First-principles data

Within PBEsol, ordered Ba0.5Sr0.5ZrO3 in P4/mmm (+2.25% shear strain between [100] and [001]) is found to have a CBM effective mass of 0.49 mₑ.

Within LDA, Pb4As in I4/mmm (+4.5% shear strain between [100] and [001]) is found to have a DOS near EF (about ±0.2 eV) of 0.493 states/eV per atom, an E_strain of 3.497 meV atom⁻¹ and a τ of 0.965 GPa.

Within MACE-MPA-0 (machine-learned potential), Ta2MoSi6 in C222 is found to have a Hill-averaged shear modulus GH of 168.0 GPa and an aggregate Young's modulus Y (VRH) of 415.8 GPa.

ordered In0.25Ga0.75Te0.25Se0.75 in P3m1 (+2% biaxial strain in the (0001) plane) was studied in PBE+D3(BJ), where its E_strain equals 5.454 meV atom⁻¹ and its mean in-plane stress σ∥ (positive = tensile) equals 1.556 GPa.